DFT results

| Formula | Space group | Functional | Remark | Magnetic moment [μB/atom] |
|---|---|---|---|---|
| Ni2SnO4 | Fd-3m | r2SCAN+U | - | 0.00 |
| SrV11As8O35 | P4 | r2SCAN+U | the magnetic order is undecided | 0.05 |
| Hg2CdBe3Te6 | Fdd2 | r2SCAN+rVV10 | - | 0.00 |
| CaSn2O5 | Cmcm | HSE06 | - | 0.00 |
| MnP-type FeP | Pnma | r²SCAN | - | 0.00 |
| Na4Mg2SiAs4 | I-42m | r²SCAN | - | 0.00 |
| W3Ge | I4/mmm | r2SCAN+rVV10 | - | 0.00 |
| Ca7Bi4Al4O7 | C2/c | r²SCAN | - | 0.00 |
| Th3Ni8Ge8 | I4/mmm | r²SCAN | - | 0.00 |
| Ag15PbZnGa8Al7Se32 | P-4 | HSEsol | - | 0.00 |
| NaDyO2 | R-3m | r2SCAN+rVV10 | 4f moments left out | 0.00 |
| Ti6Al2Ge4C3 | C2/c | r²SCAN | - | 0.00 |